Computed values

formula; space group; system; theory; remark; isotropic hyperfine coupling A_iso of the ⁷³Ge nucleus [MHz]; anisotropic ⁷³Ge hyperfine coupling constant b (A∥ = a + 2b) [MHz]
diamond-cubic Ge; Fd-3m; W on Ge's site, at the measured lattice, charge 0, spin 1, about Td symmetry, nucleus: Ge with 3 Ge at 2.45 Å and 1 W at 2.48 Å, 2.48 Å from the atom with the most spin, mean of 4 alike; PBEsol on HSE06 geometries; the isotropic part lacks core polarization; 11.5; 0.41